First-principles data

NiGe (Pnma) (MnP-type structure, axes b < a < c, in shear on (010) along [100], other stresses relaxed) was studied in r²SCAN, where its length of the most stretched Ni–Ge bond at 0% shear strain equals 2.444 Å, its length of the most stretched Ni–Ge bond at 1.4% shear strain equals 2.461 Å, its length of the most stretched Ni–Ge bond at 3.5% shear strain equals 2.489 Å, its length of the most stretched Ni–Ge bond at 7% shear strain equals 2.541 Å, its length of the most stretched Ni–Ge bond at 10.5% shear strain equals 2.600 Å and its length of the most stretched Ni–Ge bond at 14% shear strain equals 2.669 Å.